Computed values

Crystal & Space group & System & Theory & Remark & Axial hyperfine parameter b of ⁹¹Zr (defined by A∥ = a + 2b) [MHz] \\
\hline
baddeleyite (ZrO2) & - & complex of an interstitial H atom and Nb on the Zr site, charge +1, spin 1/2, about C1 symmetry, nucleus: Zr with 7 O at 2.05 to 2.28 Å, 3.43 Å from the atom with the most spin & HSE06 & hardly checked against measurements for such a metal; the isotropic part lacks core polarization & -0.37 \\
HfZrO4 & Pc & complex of interstitial O and Si on the Hf site, polar orthorhombic phase, Hf and Zr in alternate (001) planes, charge -1, spin 1/2, about C1 symmetry, nucleus: Zr with 8 O at 2.13 to 2.45 Å, 2.29 Å from the atom with the most spin & r2SCAN on HSE06 geometries & this charge is never the stable one; the isotropic part lacks core polarization; in a test radical the isotropic part was over 25% off the all-electron value & 0.69 \\